Task: estimate the r2SCAN meta-GGA result for PdPt₉Cu₂ (P4/mmm).
Answer: electrons per atom (filled shells, Pd 4d) 9.3, band centre from the Fermi level (filled shells, Pd 4d) -2.80 eV, electrons per atom (filled shells, Pt 5d) 9.0, band centre from the Fermi level (filled shells, Pt 5d) -3.37 eV, electrons per atom (filled shells, Cu 3d) 9.7 and band centre from the Fermi level (filled shells, Cu 3d) -2.20 eV

Q: What does r2SCAN meta-GGA give for Ti₂CuGa₃ (Cm)?
A: The electrons per atom (filled shells, Ga 4p) is 2.5 and the band centre from the Fermi level (filled shells, Ga 4p) is -3.74 eV.

Task: estimate the r2SCAN meta-GGA result for Ba₂Y₂Ge₄O₁₃ (C2/c).
Answer: electrons per atom (filled shells, Ba 5p) 5.9, band centre from the valence band top (filled shells, Ba 5p) -10.04 eV, electrons per atom (filled shells, Y 4d) 1.1, band centre from the valence band top (filled shells, Y 4d) -2.37 eV, electrons per atom (filled shells, Ge 4s) 0.5 and band centre from the valence band top (filled shells, Ge 4s) -6.63 eV

Q: What does r2SCAN+rVV10 give for CrTi2Te6 (P-3m1)?
A: The electrons per atom (filled shells, Te 5p) is 4.3 and the band centre from the Fermi level (filled shells, Te 5p) is -2.73 eV.

Task: estimate the r2SCAN meta-GGA result for NaBi₅Ta₄O₁₈ (Cm).
Answer: electrons per atom (filled shells, O 2p) 5.0 and band centre from the valence band top (filled shells, O 2p) -2.40 eV

Q: What does r2SCAN meta-GGA give for Mg2RhPt (Fm-3m)?
A: The electrons per atom (filled shells, Rh 4d) is 8.9, the band centre from the Fermi level (filled shells, Rh 4d) is -1.81 eV, the electrons per atom (filled shells, Pt 5d) is 9.4 and the band centre from the Fermi level (filled shells, Pt 5d) is -3.15 eV.

Task: estimate the r2SCAN meta-GGA result for Sc₃Zr (Imm2).
Answer: electrons per atom (filled shells, Sc 3d) 1.8, band centre from the Fermi level (filled shells, Sc 3d) -0.90 eV, electrons per atom (filled shells, Zr 4d) 3.3 and band centre from the Fermi level (filled shells, Zr 4d) -0.96 eV

Q: What does r2SCAN meta-GGA give for gadolinium dihydride (Fm-3m)?
A: The electrons per atom (filled shells, Gd 5d) is 2.1, the band centre from the Fermi level (filled shells, Gd 5d) is -3.14 eV, the electrons per atom (filled shells, Gd 4f) is 7.0, the band centre from the Fermi level (filled shells, Gd 4f) is -5.54 eV, the electrons per atom (filled shells, H 1s) is 1.1 and the band centre from the Fermi level (filled shells, H 1s) is -4.89 eV.

Q: What does r2SCAN meta-GGA give for Tl3PO4 (P63)?
A: The electrons per atom (filled shells, Tl 6s) is 1.7, the band centre from the valence band top (filled shells, Tl 6s) is -3.26 eV, the electrons per atom (filled shells, Tl 6p) is 0.7, the band centre from the valence band top (filled shells, Tl 6p) is -2.98 eV, the electrons per atom (filled shells, P 3p) is 1.1 and the band centre from the valence band top (filled shells, P 3p) is -5.40 eV.

Task: estimate the r2SCAN meta-GGA result for Hf2Ti4N3S3 (C2/c).
Answer: electrons per atom (filled shells, S 3p) 4.6 and band centre from the Fermi level (filled shells, S 3p) -5.53 eV

Q: What does r2SCAN meta-GGA give for CoNi₂Cu (R-3m)?
A: The electrons per atom (filled shells, Co 3d) is 7.7, the band centre from the Fermi level (filled shells, Co 3d) is -3.01 eV, the electrons per atom (filled shells, Ni 3d) is 8.8, the band centre from the Fermi level (filled shells, Ni 3d) is -2.23 eV, the electrons per atom (filled shells, Cu 3d) is 9.8 and the band centre from the Fermi level (filled shells, Cu 3d) is -3.12 eV.

Task: estimate the r2SCAN+rVV10 result for Au₂InSnBi (C2/m).
Answer: electrons per atom (filled shells, Au 5d) 9.6, band centre from the Fermi level (filled shells, Au 5d) -5.17 eV, electrons per atom (filled shells, In 5s) 1.3, band centre from the Fermi level (filled shells, In 5s) -5.72 eV, electrons per atom (filled shells, In 5p) 2.1 and band centre from the Fermi level (filled shells, In 5p) -3.94 eV

Task: estimate the r2SCAN meta-GGA result for Ni₃FeSe₄ (P-43m).
Answer: electrons per atom (filled shells, Ni 3d) 8.7, band centre from the Fermi level (filled shells, Ni 3d) -2.01 eV, electrons per atom (filled shells, Fe 3d) 6.6, band centre from the Fermi level (filled shells, Fe 3d) -3.17 eV, electrons per atom (filled shells, Se 4p) 4.5 and band centre from the Fermi level (filled shells, Se 4p) -4.03 eV

Q: What does r2SCAN meta-GGA give for Ca5Zn4 (C2/m)?
A: The electrons per atom (filled shells, Zn 3d) is 10 and the band centre from the Fermi level (filled shells, Zn 3d) is -7.31 eV.

Task: estimate the r2SCAN meta-GGA result for LaScCu₃ (Cmcm).
Answer: electrons per atom (filled shells, Cu 3d) 9.7 and band centre from the Fermi level (filled shells, Cu 3d) -3.29 eV

Q: What does r2SCAN meta-GGA give for CsNaBe2F6 (C2/c)?
A: The electrons per atom (filled shells, Cs 5p) is 5.9, the band centre from the valence band top (filled shells, Cs 5p) is -4.07 eV, the electrons per atom (filled shells, F 2p) is 5.7 and the band centre from the valence band top (filled shells, F 2p) is -1.74 eV.